Calculations on InMg2PO2 [#139] with PBEsol yield a heat of formation of -1.60 eV atom⁻¹.
With PBEsol, we obtain for the Fe-Ni compound Fe5Ni [#164] (remark: doubtful: it includes the strain energy of another functional's geometry) a heat of formation of 0.13 eV atom⁻¹.